[HSE06 on r²SCAN geometries] In-Ga-Zn oxide (amorphous, 1:2:1 metal atomic ratio), Ga atom (bonded to 4 O; 3.88 Å from the defect) at an O vacancy holding one H (charge +1; as H on metal; the missing O was bonded to 1 In and 2 Ga; nearest metals Ga at 1.8 Å, Ga at 2.2 Å, In at 3.3 Å, In at 3.4 Å and Ga at 3.5 Å) (remark: such values missed their lab check; a learned potential made the glass): ⁷¹Ga quadrupolar coupling constant C_Q = -13.3 MHz
[HSE06 on r²SCAN geometries] a-GaZnO (Ga:Zn = 2:1), Ga atom (bonded to 4 O; 3.07 Å from the defect) at interstitial H (charge -1; as a hydroxyl; nearest metals Ga at 2.5 Å, Ga at 2.7 Å, Ga at 3.1 Å, Ga at 3.3 Å and Ga at 3.3 Å) (remark: such values missed their lab check; a learned potential made the glass; metals trap two of the electrons; includes a lasting rearrangement of the glass): ⁷¹Ga quadrupolar coupling constant C_Q = 15.9 MHz